Y2NiPt2 (space group #71) was studied in DFT-r2SCAN, where its Ni spin moment magnitude (with SOC) equals 0.37 μB and its net spin moment μ_S from a spin-orbit calculation equals 0.37 μB per formula unit. Within DFT-r2SCAN, La5In2Ge (space group Pbam) (remark: metallic, and in good metals electrons carry most of the heat) is found to have a ratio of bulk to shear moduli (K/G) of 2.04, a longitudinal wave speed c_L of 3.32 km s⁻¹, a shear-wave speed c_s of 1.81 km s⁻¹, a Debye velocity of 2.02 km s⁻¹, a θ_D of 190 K and a minimum lattice thermal conductivity of 0.38 W m-1 K-1. Rh6Zn5In (space group #71) was studied in DFT-r2SCAN, where its formation energy per atom equals -0.46 eV atom⁻¹. CaNi2Zn10 (space group #69) was studied in DFT-r2SCAN, where its ε_2 at 3 eV excluding the intraband (Drude) term equals 12 and its ε_2 at 5 eV excluding the intraband (Drude) term equals 5.9.